formula & case & theory & remark & nuclear quadrupole coupling constant C_Q of ¹⁷O [MHz] \\
\hline
amorphous In-Zn-O with In:Zn = 1:1 & O atom (bonded to 1 In and 2 Zn; 2.63 Å from the defect) at an O vacancy holding one H (charge -1; as H on metal; the missing O was bonded to 2 In and 1 Zn; nearest metals In at 1.6 Å, In at 1.8 Å, Zn at 2.3 Å, In at 3.2 Å and In at 3.3 Å) & HSE06 on r²SCAN geometries & such values missed their lab check; a learned potential made the glass; the structure isn't a minimum in HSE06; it may ionize in a larger cell; metals trap two of the electrons, and in HSE06 such forms are almost never as stable as charge +1 & 4.20 \\